{"compound": "CuAu-I In0.5Al0.5As", "method": "HSE06", "magnetization M [μ_B/atom]": 0.00}
{"compound": "CoMn2F6", "space_group": "P2/m", "method": "r2SCAN+U", "remark": "the magnetic order is undecided", "magnetization M [μ_B/atom]": 1.11}
{"compound": "La3SbO4(OH)", "space_group": "R3m", "method": "r2SCAN+rVV10", "magnetization M [μ_B/atom]": 0.00}
{"compound": "Zn2Al2S5", "space_group": "R-3m", "method": "r2SCAN+rVV10", "magnetization M [μ_B/atom]": 0.00}
{"compound": "La5Re3N11", "space_group": "P4/mmm", "method": "r2SCAN", "magnetization M [μ_B/atom]": 0.00}
{"compound": "Ca2AlAsO6", "space_group": "P2_1/c", "method": "HSE06", "magnetization M [μ_B/atom]": 0.00}
{"compound": "Li6NIBr2", "space_group": "C2/m", "method": "r2SCAN", "magnetization M [μ_B/atom]": 0.00}
{"compound": "Sr2PdCu3", "space_group": "P6/mmm", "method": "r2SCAN", "magnetization M [μ_B/atom]": 0.00}
{"compound": "BaSnS2", "space_group": "P2_1/c", "method": "r2SCAN+rVV10", "magnetization M [μ_B/atom]": 0.00}
{"compound": "rubidium barium phosphate", "space_group": "Pnma", "method": "HSEsol", "magnetization M [μ_B/atom]": 0.00}
{"compound": "CdC6I2", "space_group": "P6_3mc", "method": "r2SCAN+rVV10", "magnetization M [μ_B/atom]": 0.00}
{"compound": "TlTaSe3", "space_group": "C2221", "method": "r2SCAN+rVV10", "magnetization M [μ_B/atom]": 0.00}
{"compound": "MnOCl2·2H2O", "space_group": "C2/m", "method": "r2SCAN+rVV10", "magnetization M [μ_B/atom]": 0.00}
{"compound": "CsKLi2Cl4", "space_group": "I-4", "method": "r2SCAN+rVV10", "magnetization M [μ_B/atom]": 0.00}
{"compound": "GdPd2Au", "space_group": "P4/mmm", "method": "r2SCAN", "magnetization M [μ_B/atom]": 0.00}
{"compound": "Ca3La3Sb4", "space_group": "Cmmm", "method": "r2SCAN", "magnetization M [μ_B/atom]": 0.10}
{"compound": "BaMg2Mo3O12", "space_group": "R-3c", "method": "r2SCAN+U", "magnetization M [μ_B/atom]": 0.00}
{"compound": "YMn8Ga4", "space_group": "I-4m2", "method": "r2SCAN", "remark": "the magnetic order is undecided", "magnetization M [μ_B/atom]": 0.00}
{"compound": "WRh", "space_group": "Pmma", "method": "r2SCAN", "magnetization M [μ_B/atom]": 0.00}
{"compound": "NiAs-type magnesium oxide", "method": "r2SCAN+U", "magnetization M [μ_B/atom]": 0.00}
{"compound": "Cs2GeSe3", "space_group": "C2/m", "method": "PBE", "magnetization M [μ_B/atom]": 0.00}
{"compound": "ferric oxide", "space_group": "C2", "method": "r2SCAN+U", "magnetization M [μ_B/atom]": 0.25, "measured": "Fe2O3 (γ, Fd-3m): saturation moment per atom 0.49 μB (approximate)"}
{"compound": "ScNiSi2", "space_group": "Cmcm", "method": "r2SCAN", "magnetization M [μ_B/atom]": 0.00}
{"compound": "Gd2Pd4InSn", "space_group": "P4/mmm", "method": "PBE", "magnetization M [μ_B/atom]": 0.00}
{"compound": "Pd2I5Br", "space_group": "Fdd2", "method": "r2SCAN+rVV10", "magnetization M [μ_B/atom]": 0.00}
{"compound": "PaPtGe", "space_group": "Pnma", "method": "r2SCAN", "magnetization M [μ_B/atom]": 0.00}
{"compound": "Ba2MnNbO6", "space_group": "C2/c", "method": "r2SCAN+U", "magnetization M [μ_B/atom]": 0.00}
{"compound": "GaHfS3", "space_group": "P-3m1", "method": "r2SCAN+rVV10", "magnetization M [μ_B/atom]": 0.00}
{"compound": "EuNiAl4Si2", "space_group": "P4/mmm", "method": "r2SCAN", "magnetization M [μ_B/atom]": 0.86}
{"compound": "Cs34Sr7S24", "space_group": "P1", "method": "r2SCAN", "magnetization M [μ_B/atom]": 0.00}
{"compound": "barium zinc orthosilicate", "space_group": "Cc", "method": "PBE", "magnetization M [μ_B/atom]": 0.00}
{"compound": "ScCrO3", "space_group": "Pnma", "method": "PBE", "magnetization M [μ_B/atom]": 0.00}